Calculated properties

A neutral tantalum monovacancy (VTa) in hexagonal Mg$_2$TaAlB$_8$ in P6/mmm (48-atom cell) was studied in mTASK, where its density of states within about 0.4 eV of the Fermi level equals 0.112 states/eV per atom.